interstitial C near the interface of SiO2 on 4H-SiC(1-100), 1.1 Å into the amorphous SiO2 from interface 1, bonded to 1 C + 1 O at charge +2, bonded to 1 O + 2 Si at charge -2
functional: HSE06 hybrid DFT
remark: one site in one model; this method missed its lab check
isotropic C-13 HFC of the atom with the most spin, q = -1: 168.2 MHz

gas-phase dissociation InH(OMe)2 → InH(OMe) + OCH3
functional: B2GP-PLYP-D3(BJ)//ωB97X-D3(BJ)
remark: not checked against measurements
bond dissociation energy at 0 K: 3.14 eV

rhombohedral BTO, In dopant on a Ba site
functional: r²SCAN with HSE06 band edges
remark: a charge may not be stable; the host's gap is unsure; this method missed its lab check
charge-state transition level (+1/0) referenced to the VBM: 2.61 eV
donor ionization energy (+1/0): 1.35 eV
acceptor ionization energy (0/−1): 2.85 eV
charge-state transition level (0/−1) under the CBM: 1.10 eV

the gas-phase dissociative ionization e⁻ + Si(OH)2(OMe) → Si(OH)2 + OCH3⁺ (rearranged) + 2 e⁻
functional: r²SCAN-D4//ωB97X-D3(BJ)
remark: not checked against measurements
thermodynamic threshold (T = 0 K): 10.37 eV

O-deficient, Mg-doped monoclinic HfO$_2$ (P21/c), 9.38% of cation sites holding Mg and 4.69% of O sites empty for charge neutrality, unstressed, disorder represented by a single Hf$_{29}$Mg$_3$O$_{61}$ quasirandom cell
functional: GGA-PBEsol
average clamped static dielectric constant: 17.1
minimum principal value of the static relative permittivity tensor at fixed strain: 14.9
intermediate principal static dielectric constant at constant strain: 17.8
largest principal low-frequency dielectric constant, clamped (fixed strain): 18.5

SiH$_3$Cl on Mo(111)
functional: rev-vdW-DF2
remark: this method missed its lab check on binding energies; some starts fell apart, so it may be short-lived
adsorption free energy in the harmonic approximation at 200 °C and 10 Pa: -0.79 eV
adsorption free energy in the harmonic approximation at 300 °C and 10 Pa: -0.55 eV
adsorption free energy in the harmonic approximation at 400 °C and 10 Pa: -0.31 eV

Pca2₁ HfO$_2$ with 6.25% Ca on cation sites, compensated by vacancies on 3.12% of O sites, single-domain (111) epitaxial film at 0% in-plane biaxial strain, single Hf$_{30}$Ca$_2$O$_{62}$ SQS, 1 ∥ long axis, 3 ∥ polarization defined relative to the fluorite phase
functional: DFT-LDA
remark: not checked against measurements
elastic stiffness C$_{11}$: 389 GPa
elastic stiffness C$_{22}$: 383 GPa
elastic stiffness C$_{33}$: 385 GPa
elastic stiffness C$_{23}$: 135 GPa
elastic stiffness C$_{13}$: 133 GPa
elastic stiffness C$_{12}$: 162 GPa

surface reaction cyclo[C(CH$_3$)(NCH$_3$)N(CH$_3$)Si](a) → SiC(CH$_3$)(NCH$_3$)$_2$(a) on the Ru(10-11) facet
functional: harmonic transition-state theory on r²SCAN+rVV10//rev-vdW-DF2
remark: the same calculation in rev-vdW-DF2 missed its lab check on barriers; a pose with a barely broken bond is lower; only an estimate, as no saddle converged; further bonds break past the saddle
log10 of the forward rate coefficient in s⁻¹ at 200 °C: -11.0
log10 of the forward rate coefficient in s⁻¹ at 300 °C: -6.7
log10 of the forward rate coefficient in s⁻¹ at 400 °C: -3.6

wurtzite-structure AlN containing 6.25 at.% magnesium and 2.08 at.% tungsten relative to total cations, unstressed, disorder represented by a single Al$_{44}$Mg$_3$WN$_{48}$ quasirandom cell
functional: r²SCAN+rVV10
remark: this method missed its lab check
high-frequency dielectric constant perpendicular to the c axis: 4.35
high-frequency dielectric constant parallel to the c axis: 4.62

amorphous indium-zinc oxide (1:3 In:Zn), Zn atom (bonded to 4 O; 3.64 Å from the defect) at an O vacancy holding one H (charge +1; as H on metal; the missing O was bonded to 1 In and 3 Zn; nearest metals Zn at 1.9 Å, Zn at 2.0 Å, In at 2.3 Å, Zn at 2.4 Å and Zn at 3.1 Å)
functional: LAK on r²SCAN geometries
remark: such values missed their lab check; a learned potential made the glass
⁶⁷Zn C_Q: 18.6 MHz

wurtzite beryllia, O vacancy, 1 × 10²⁰ neutral defects per cubic centimeter
functional: r²SCAN + T-matrix and Boltzmann transport
remark: this method missed its lab check; a lower structure may have been missed; this charge state may not be the stable one
300 K lattice thermal conductivity k$_{⊥c}$: 226 W/mK
c-axis lattice thermal conductivity κ$_L$ at room temperature: 228 W/mK

otherwise Cl-passivated Si(001)-(2 × 1) surface, reaction Al(CH3)3(g) → Al(CH3)2* + CH3* (dissociative adsorption) at the two atoms of one dimer (bare Si and bare Si), 2.36 nm² surface cell
functional: r²SCAN+rVV10
change in the cell's outward dipole (with the products adsorbed, from the surface before the step): 0.33 e Å

gaseous BaCl, name: barium monochloride
functional: binary-encounter-Bethe (BEB) theory on Hartree-Fock orbitals with an ωB97M-V threshold
remark: not checked against measurements; too low, as an outer core shell is left out
electron-impact total ionization cross section (TICS) at 50 eV: 9.87 Å²
electron-impact total ionization cross section (TICS) at 70 eV: 9.12 Å²
electron-impact total ionization cross section (TICS) at 100 eV: 7.98 Å²
electron-impact total ionization cross section (TICS) at 200 eV: 5.52 Å²
electron-impact total ionization cross section (TICS) at 500 eV: 2.93 Å²
electron-impact total ionization cross section (TICS) at 1000 eV: 1.71 Å²

Ir (iridium) [Fm-3m, no. 225], Ir self-interstitial, Ir-Ir dumbbell on the Ir site, approximately along ⟨100⟩
functional: GGA-PBEsol
remark: not checked against measurements
defect formation energy, ΔE$_f$: 9.04 eV

antipolar o-HfO$_2$ (Pbca) with 3.12% Sr cation substitution compensated by 1.56% vacancies on the O sublattice, in-plane lattice fixed to the polar phase's (001) plane at +1% biaxial strain, most stable orientation of this phase, one Hf$_{31}$SrO$_{63}$ special quasirandom structure
functional: HSE06 on r²SCAN+rVV10 geometries
remark: not checked against measurements
offset of the highest occupied level from that of the polar Pca2_1 film, aligned at the anions: -0.07 eV
conduction band edge relative to that of the polar Pca21 film, with levels aligned at the anions: 0.58 eV

h-BN-like ZnO with 66.7% Mg substitution on the cation sublattice, layers constrained to be planar, -1% biaxial strain relative to the wurtzite phase's (0001) plane, one Mg$_{32}$Zn$_{16}$O$_{48}$ SQS cell
functional: GGA-PBEsol
remark: not checked against measurements
lattice constant a: 3.234 angstrom
lattice constant c: 4.585 angstrom

the reactant complex of the gas-phase reaction HfI4 + Si(OH)2(OSiH3)2 → Hf(OSi(OH)(OSiH3)2)I3 + HI, singlet; second reactant: a molecular model of a geminal silanol; surface modeled: silica
functional: ωB97X-D3(BJ)
r_Hf–I (bond cleaved in the reaction): 2.77 angstrom
bond order (Mayer) of the Hf–I bond broken on going from reactants to products: 1.05
r_H–O (bond cleaved in the reaction): 0.97 angstrom
bond order (Mayer) of the H–O bond broken on going from reactants to products: 0.89
d(Hf–O) for the bond formed by the reaction: 2.33 angstrom
Mayer bond order of the Hf–O bond formed in the reaction: 0.35

bare NiAl(110), I atom (bonded to 2 Ni and Al of the surface; one of 3 alike) of reacted SiI4 (split into Si (on Al and Ni) and 4 × I (on Al and Ni)), coverage 1.08 per nm²
functional: RPBE ΔSCF on r²SCAN+rVV10 geometries
remark: not checked against measurements; other products may be lower
BE(I 3d5/2) + Φ(adsorbate-free surface) − BE(I 3d5/2, I bonded to Si in SiI$_4$ gas): -1.86 eV

amorphous InGaZnO4 of low density (5.53 g/cm³), In atom (bonded to 6 O; 3.91 Å from the defect) at interstitial H (charge -1; as a hydroxyl; nearest metals Zn at 2.4 Å, Ga at 2.5 Å, In at 2.5 Å, In at 2.8 Å and Ga at 3.2 Å)
functional: r2SCAN meta-GGA
remark: such values missed their lab check, which had only other elements; a learned potential made the glass; metals trap two of the electrons, and in HSE06 such forms are almost never as stable as charge +1; includes a lasting rearrangement of the glass
¹¹⁵In quadrupolar coupling constant C_Q: -205 MHz
asymmetry parameter η of the electric field gradient tensor: 0.83

clean (001) surface of C54-TiSi$_2$, reaction Hf(NMe2)4 → C8H23HfN4* + H* (by C-H scission; Hf(NMe2)4 = tetrakis(dimethylamido)hafnium) at a full inhibitor layer of butylphosphonic acid (bound by BuPO3H2 → PC4H10O3* + H*; 3.8 per nm²), less one molecule per cell,, 1.57 nm² surface unit cell
functional: optB88-vdW//r²SCAN+rVV10
remark: not checked against measurements; the slab has a lower form
transition-state energy referenced to the reactants at infinite separation: -0.03 eV
surface reaction barrier starting from the adsorbed state: 1.23 eV
ΔE‡ shift of the TS level by the inhibitor (inhibited − uninhibited, best site on each): 2.28 eV
reaction energy from the separated reactants to the adsorbed products: -0.55 eV

zinc blende SiGe, Zn interstitial defect, an ordered alloy, charge 0, atom: Ge with 4 Si at 2.39 to 2.46 Å and 1 Zn at 2.82 Å, 2.8 Å from the defect
functional: r²SCAN ΔSCF
remark: such values missed their lab check; one k-point can split like atoms by about 0.3 eV
Ge 2p binding energy shift with respect to the pristine bulk: 0.06 eV
Ge 2p BE shift due to initial-state effects, relative to the perfect lattice: 0.13 eV
screening contribution to the Ge 2p binding-energy shift with respect to the pristine crystal: -0.07 eV

bare Cu(111) surface, bis(cyclopentadienyl)ruthenium adsorbed on a full inhibitor layer of butylphosphonic acid (bound by BuPO3H2 → PC4H10O3* + ½ H2; 5.4 per nm²), 1.48 nm² surface unit cell
functional: r²SCAN+rVV10
remark: not checked against measurements
molecular E$_{ads}$, negative for exothermic adsorption: -0.45 eV

CH$_3$CH$_2$CH$_3$ adsorbed on the (110) facet of Mo$_5$Si$_3$ with Si as the terminating layer
functional: rev-vdW-DF2
remark: this method missed its lab check on binding energies
adsorption free energy in the harmonic approximation at 200 °C and 10 Pa: 0.73 eV
adsorption free energy in the harmonic approximation at 300 °C and 10 Pa: 0.94 eV
adsorption free energy in the harmonic approximation at 400 °C and 10 Pa: 1.15 eV

substitutional I at the Ni site 3.8 Å below the Si-terminated NiSi$_2$(111) surface, I moves off-site on relaxation
functional: rev-vdW-DF2
remark: this method missed its lab check on pure metals; a host atom moved far off its site; metastable, as a structure with a displaced host atom lies lower
substitution energy with I referenced to HI(g) − ½ H$_2$(g) and Ni to ferromagnetic bulk Ni: 6.11 eV

gas-phase IrF$_3$(NH$_2$) fragmentation yielding IrF$_3$ and NH$_2$
functional: r²SCAN-D4//ωB97X-D3(BJ)
remark: not checked against measurements
bond dissociation energy at 0 K: 3.36 eV

single O_Al defect 2.3 Å beneath the Al-terminated (001) surface of θ-CuAl$_2$, O moves off-site on relaxation
functional: r²SCAN+rVV10 on rescaled rev-vdW-DF2 geometries
remark: the same calculation in rev-vdW-DF2 missed its lab check on pure metals; metastable, as the impurity lies lower away from the site
incorporation energy of O in place of Al (vs. gaseous H$_2$O less H$_2$ for O, crystalline Al for the removed atom): -0.47 eV
segregation energy E$_{seg}$ with respect to the same type of site at a depth of 4.7 Å (negative if this site is favoured): 0.10 eV

am-In$_2$O$_3$, O atom (bonded to 4 In at 2.08 to 2.54 Å), pristine, quenched model 2
functional: r2SCAN meta-GGA
remark: such values missed their lab check; a learned potential made the glass
¹⁷O quadrupole coupling C_Q (eQV_zz/h): -2.62 MHz
asymmetry parameter η of the electric field gradient tensor: 0.71

SiGe (space group F-43m) doped with Tl to 1.5×10²¹ cm⁻³ (6.25% substitution of Ge), chemically ordered alloy, periodic neutral impurities, r2SCAN lattice of the undoped host, spin-orbit coupling neglected
functional: TASK on r²SCAN geometries
remark: not checked against measurements
height of the valence-band maximum (VBM) above the Fermi energy: 0.444 eV
depth of the Fermi level below the CBM: 1.325 eV

isolated system of one neutral oxygen atom and one neutral manganese atom, spin-polarized (unrestricted), lowest state found
functional: scalar-relativistic r²SCAN
expectation value of the S² operator with the atoms 0.9 Å apart: 0.75
expectation value of the S² operator with the atoms 1 Å apart: 0.75
expectation value of the S² operator with the atoms 1.1 Å apart: 0.76
expectation value of the S² operator with the atoms 1.2 Å apart: 8.76
expectation value of the S² operator with the atoms 1.3 Å apart: 8.77
expectation value of the S² operator with the atoms 1.4 Å apart: 8.78

SiF2I2(a) → SiFI2(a) + F(a) on the Si-terminated (110) face of Mo3Si
functional: rev-vdW-DF2
remark: this method missed its lab check
energy barrier for the surface reaction from the adsorbed initial state: 1.28 eV
transition-state energy relative to the gas-phase reactant: -0.42 eV

monoclinic gallium(III) oxide, Ti dopant on a Ga site, Ga_oct site, charge state +1, n$_{def}$ = 1 × 10²⁰ cm⁻³, scattering by free carriers not included
functional: PBEsol (partly with r²SCAN force constants) + T-matrix and Boltzmann transport
remark: the same calculation in r2SCAN missed its lab check on dopants that give free carriers; the change in the bonds probably reaches beyond the atoms calculated
average phonon-defect scattering rate at 1.5 THz due to the mass difference only: 0.047 ns⁻¹
average phonon-defect scattering rate at 2 THz due to the mass difference only: 0.18 ns⁻¹
average phonon-defect scattering rate at 3 THz due to the mass difference only: 0.72 ns⁻¹
average phonon-defect scattering rate at 4 THz due to the mass difference only: 5.7 ns⁻¹
average phonon-defect scattering rate at 6 THz due to the mass difference only: 9.9 ns⁻¹

gas-phase dissociative ionization e⁻ + AlMe2(NH3) → AlMe2 + NH3⁺ + 2 e⁻
functional: B2GP-PLYP-D3(BJ)//ωB97X-D3(BJ)
remark: not checked against measurements
thermodynamic threshold (T = 0 K): 10.87 eV